According to DFT (LDA), the (001) surface of pyrite-type OsS2 in Pa-3 (8.5 Å film) has an ionisation energy of 5.12 eV.